Computed values

According to r2SCAN, the recoil ejection of InF from the surface of bare amorphous InGaZnO4 plus 3.4 HF/nm² (center-of-mass impulse on InF along the outward normal, with its In atom 1.92 Å below the highest atom and 4 In-O bonds to the substrate, cell area 1.16 nm², T = 0 K) (remark: a learned potential made the glass) has a mean In-O bond length between it and the substrate before the kick of 2.15 Å, a r(In–F) within the group, before the kick of 2.05 Å, a pre-recoil total Bader charge of the fragment of 1.23 e, an atoms-in-molecules (AIM) charge on the kicked In before the impulse of 1.99 e and an avg. Bader charge (bonded O neighbors, pre-kick) of -1.27 e.